DFT results

According to MACE-MPA-0 (machine-learned potential), ZnAl2SiO6 (R3) has an E_form of -2.70 eV atom⁻¹.
At the GGA-PBEsol level, Al2Ge2O7 (C2/m) shows an E_form of -2.29 eV atom⁻¹.